DFT results

| compound | case | functional | remark | core-level C 1s binding-energy shift (relative to C bonded to 4 C in gaseous tBuCOOH) [eV] |
|---|---|---|---|---|
| low-cristobalite SiO2 (101) facet terminated by single silanols at 4.9/nm² | C atom (in a molecule with no bond to the surface; bonded to 4 C) of intact adsorbed tBuCOOH, adsorption density 0.61 nm⁻² | PBEsol ΔSCF on r2SCAN+rVV10 geometries | not checked against measurements | -0.11 |